First-principles data

crystal & space group & system & theory & calculated gap between filled and empty levels [eV] \\
\hline
FeSi-type RuSi & P213 & Pd substituting for Si, 25% Pd & PBEsol & 0.000 \\
ordered Sn$_{0.375}$Ge$_{0.25}$Si$_{0.375}$ & P3m1 & neutral native Ge interstitial (Ge$_{\mathrm{i}}$), 32 atoms per supercell & HSE06 & 0.000 \\